DFT results

NiMo17N36 in R3m by r²SCAN -> bulk modulus 336 GPa
Dy3GaO6 in Cmc21 by HSE06 -> density 8.22 g/cm³, energy above competing phases 2 meV/atom
(210)-oriented La32SiN31 surface in Pm-3m by r²SCAN (remark: perhaps lowered by a distortion) -> surface energy 0.7 J/m²
(110)-oriented HgBeS2 surface in I-42d by DD-RSH-CAM, as a correction to r²SCAN+rVV10 -> ionisation energy by DD-RSH-CAM 6.64 eV, electron affinity by DD-RSH-CAM 3.65 eV
(151)-oriented Pd3CuGa surface in Cmcm by r²SCAN -> surface energy 1.5 J/m²
UCo2Si2 in C2/m by r²SCAN -> density 9.49 g/cm³, cohesive energy 5.41 eV/atom, states at Fermi level 0.582 per eV per atom
K3SbSeS3 in R3c by r²SCAN -> volume 30 Å³ per atom
ZrNbNi6 in P-6m2 by GGA-PBEsol -> formation energy -0.4 eV per atom